bare anatase-phase TiO₂ (101) substrate, surface Ti atom (bonded to 5 O, and to O of the adsorbate; 0.7 Å below the adsorbate-free surface's top heavy atom) beside intact adsorbed HCOOH, at a coverage of 0.86/nm²; r²SCAN ΔSCF on r²SCAN+rVV10 geometries (remark: less sure for a transition metal in a compound); ΔE_B(Ti 2p3/2) relative to the substrate line 0.14 eV; initial-state part of BE(Ti 2p3/2) − BE(substrate Ti 2p3/2) -0.05 eV; final-state contribution to the Ti 2p3/2 core-level shift relative to the substrate peak 0.19 eV
TiSi₂(001) (Strukturbericht C54, clean surface), surface Ti atom (bonded to 8 Si, and to N of the adsorbate; 0.2 Å above the adsorbate-free surface's top heavy atom; one of 2 alike) beside intact adsorbed HfCp(NMe2)3, at a coverage of 0.64/nm²; r²SCAN ΔSCF on r²SCAN+rVV10 geometries (remark: its lab check passed, but had no case like this; the thin slab distorts; the surface is metastable, as it has a lower form; partly dissociated, with a bond stretched by over 18%); ΔE_B(Ti 2p3/2) relative to the substrate line 0.75 eV; initial-state part of BE(Ti 2p3/2) − BE(substrate Ti 2p3/2) 1.13 eV; final-state contribution to the Ti 2p3/2 core-level shift relative to the substrate peak -0.38 eV
clean (100) surface of TiN, surface Ti atom (bonded to 5 N, and to C of the adsorbate; 0.1 Å below the adsorbate-free surface's top heavy atom) beside intact adsorbed AlMe2Cl, at a coverage of 0.86/nm²; RPBE ΔSCF on r²SCAN+rVV10 geometries (remark: its lab check passed, but had no case like this); ΔE_B(Ti 2p3/2) relative to the substrate line 0.03 eV